Calculated properties

formula & symmetry & case & method & remark & result \\
\hline
tetragonal PtCoNiCuRu$_{4}$ & I4mm & - & DFT-r2SCAN & doubtful & average volume per atom 13 Å^3/atom \\
cubic LiHfPtAl & F-43m & neutral lithium monovacancy (VLi), 32-atom supercell & DFT-r2SCAN & - & avg. 1NN radial relaxation around the defect (+ outward, − inward) -0.058 Å; maximum host-atom displacement 0.103 Å \\
K2GeF6 & Fm-3m & (110) surface, 8.7 Å film & DFT-r2SCAN & - & electron affinity 1.8 eV \\
tetragonal Y$_{2}$ZnIn & P4/mmm & (1 1 0) surface plane, 12.7 Å slab & vdW-DF-cx & doubtful: it includes the strain energy of another functional's geometry & E$_{surf}$ 1.3 J/m2 \\
tetragonal Hf$_{2}$As & P4/nmm & - & SevenNet-0 (machine-learned potential) & - & average volume per atom 19 Å^3/atom \\
La2CrAl3 & P63/mmc & (10-10) surface, 4.9 Å film & PBEsol+SOC & - & near-Fermi-level density of states (DOS, window half-width ≈ 0.2 eV) 0.831 states/eV per atom; highest spin magnetic moment among all atomic sites 3.164 μ_B; max. abs. orbital moment on a single atom 0.032 μ_B \\
monoclinic NaZnCdInS$_{4}$ & Cm & - & DFT-r2SCAN & - & v$_{t}$ (polycrystal) 1.929 km/s; Debye temperature from elastic constants 223.8 K \\
tetragonal Zr$_{2}$NbSi$_{2}$ & P4/mbm & - & DFT-PBEsol & - & Debye temperature from elastic constants 532.6 K \\